Simulation summary

Task: estimate the DFT-PBEsol result for marcasite-type ruthenium diarsenide.
Answer: average electron effective mass 0.72 m_e

Q: What does PBEsol+D3(BJ) give for trigonal Al2NP (P3m1, no. 156) ((0001) plane strained biaxially by -1%) (remark: without LO-TO splitting)?
A: The ω_max(Γ) is 655 1/cm.

Task: estimate the PET-OMAD-S (machine-learned potential) result for Zr2V2WRe (C2/m).
Answer: cell volume per atom 16.8 Å³/atom

Task: estimate the DFT-PBEsol result for MgCdZn2S4 (Cm).
Answer: average electron effective mass 0.18 m_e